First-principles data

We ran DFT (PBEsol) on a substitutional indium impurity at the copper site (InCu) in copper dialuminide (space group I4/mcm, no. 140) (remark: not checked against measurements) and found that its defect formation energy relative to the lowest-energy In site at the Cu-rich limit where a native defect becomes spontaneous is 1.80 eV, its defect formation energy relative to the lowest-energy In site at the Al-rich limit where a native defect becomes spontaneous is 0.47 eV and its relative formation energy of In (most stable site = 0) at chemical potentials midway between the two limits is 1.13 eV.